First-principles data

| Compound | Symmetry | Case | Theory | Remark | log10 of the diffusion coefficient in m²/s at 100 °C | log10 of the diffusion coefficient in m²/s at 400 °C | log10 of the diffusion coefficient in m²/s at 800 °C | Diffusion E_a (local Arrhenius slope, 400 °C) [eV] | Common logarithm of the diffusion frequency factor D₀ in m²/s at 400 °C |
|---|---|---|---|---|---|---|---|---|---|
| cubic cobalt monosilicide | P213 | migration of the H interstitial, excl. tunneling effects | PBEsol + harmonic transition-state theory on rescaled r2SCAN geometries and vibrations | not checked against measurements; one hop wasn't confirmed by a DFT saddle, so a barrier may be higher | -19.6 | -13.4 | -10.5 | 1.03 | -5.7 |
| VSi2 | P6222 | O migration by the interstitial mechanism, in the fastest direction, within the (001) plane | r2SCAN+rVV10 + harmonic transition-state theory on rescaled r2SCAN geometries and vibrations | not checked against measurements; a lower path may have been missed | -12.7 | -10.3 | -9.1 | 0.41 | -7.2 |
| cubic titanium carbide | Fm-3m | migration of the N interstitial, in its equilibrium configuration N kicks out a host C atom and occupies its site | RPBE + harmonic transition-state theory on rescaled r2SCAN geometries and vibrations | not checked against measurements; the lowest interstitial has a host atom off its site, which may take a high barrier to reach; in the undisturbed crystal it would dissolve less, bind to vacancies much more strongly and perhaps move faster; most of the impurity would be trapped at vacancies, so a measured diffusivity would be lower | -46.7 | -29.3 | -21.2 | 2.89 | -7.6 |
| Mo2C | Pbcn | Cl migration by the interstitial mechanism, in the slowest direction, along [010] | RPBE + harmonic transition-state theory on rescaled r2SCAN geometries and vibrations | not checked against measurements; the lowest interstitial has a host atom off its site, which may take a high barrier to reach; in the undisturbed crystal it would dissolve less, bind to vacancies more strongly and perhaps move faster; the small cell strains the saddle, raising its energy; one saddle of the network is mostly a move of host atoms, with an assumed prefactor; most of the impurity would be trapped at vacancies, so a measured diffusivity would be lower; reaching this path from the most stable site may cost more | -36.5 | -23.2 | -17.0 | 2.21 | -6.6 |
| orthorhombic rhodium silicide | Pnma | migration of the S interstitial, S kicks out Si and occupies its site en route, parallel to [010], the direction of fastest transport | RPBE + harmonic transition-state theory on rescaled r2SCAN geometries and vibrations | not checked against measurements; most of the impurity would be trapped at vacancies, so a measured diffusivity would be lower | -20.9 | -14.2 | -11.1 | 1.12 | -5.8 |
| trigonal divanadium nitride | P-31m | migration of the C interstitial, carbon substitutes for and ejects a lattice nitrogen atom during migration, within the (001) plane, where diffusion is slowest | RPBE + harmonic transition-state theory on rescaled r2SCAN geometries and vibrations | not checked against measurements; the lowest interstitial has a host atom off its site, which may take a high barrier to reach; in the undisturbed crystal it would dissolve less, bind to vacancies more strongly and perhaps move faster; one saddle of the network is mostly a move of host atoms, with an assumed prefactor | -42.1 | -26.3 | -19.0 | 2.61 | -6.7 |
| WC | P-6m2 | N migration by the interstitial mechanism, at rest N takes a site of C and pushes that atom out, in the slowest direction, nearly isotropic | r2SCAN + harmonic transition-state theory | not checked against measurements; a lower path may have been missed; most of the impurity would be trapped at vacancies, so a measured diffusivity would be lower | -39.5 | -24.4 | -17.4 | 2.51 | -5.6 |
| hexagonal molybdenum phosphide | P-6m2 | migration of the F interstitial, ∥ [001], fastest axis | r2SCAN + harmonic transition-state theory | not checked against measurements | -41.0 | -25.1 | -17.8 | 2.63 | -5.4 |
| TaSi2 | P6222 | P migration by the interstitial mechanism, on the way P takes a site of Si and pushes that atom out, in the slowest direction, within the (001) plane | RPBE + harmonic transition-state theory on rescaled r2SCAN geometries and vibrations | not checked against measurements; one saddle of the network is mostly a move of host atoms, with an assumed prefactor; most of the impurity would be trapped at vacancies, so a measured diffusivity would be lower | -15.8 | -11.5 | -9.5 | 0.71 | -6.2 |
| cubic Al1 Mo3 | Pm-3n | migration of the P interstitial | PBEsol + harmonic transition-state theory on rescaled r2SCAN geometries and vibrations | not checked against measurements; most of the impurity would be trapped at vacancies, so a measured diffusivity would be lower | -9.4 | -8.2 | -7.7 | 0.19 | -6.8 |
| hexagonal Al1 N1 Ti2 | P63/mmc | migration of the C interstitial, direction of highest diffusivity, parallel to the (001) plane, at equilibrium C replaces one N and pushes it off its site | RPBE + harmonic transition-state theory on rescaled r2SCAN geometries and vibrations | not checked against measurements; the lowest interstitial has a host atom off its site, which may take a high barrier to reach; in the undisturbed crystal it would dissolve less, bind to vacancies more strongly and perhaps move faster; reaching this path from the most stable site may cost more | -31.4 | -20.4 | -15.2 | 1.84 | -6.6 |
| trigonal ditantalum nitride | P-31m | migration of the Ar interstitial, in the (001) plane, along the fastest axis | PBEsol + harmonic transition-state theory on rescaled r2SCAN geometries and vibrations | not checked against measurements; the lowest interstitial has a host atom off its site, which may take a high barrier to reach; in the undisturbed crystal it would dissolve less, bind to vacancies more strongly and perhaps move faster; the small cell strains the saddle, raising its energy; most of the impurity would be trapped at vacancies, so a measured diffusivity would be lower | -16.1 | -12.1 | -10.3 | 0.66 | -7.2 |